Simulation summary

Compound	Space group	Method	⟨q$_{Bader}$⟩(Fr) [e]	⟨q$_{Bader}$⟩(Cr) [e]	⟨q$_{Bader}$⟩(F) [e]
FrCrF5	Pnma	r2SCAN+U	0.98	2.32	-0.66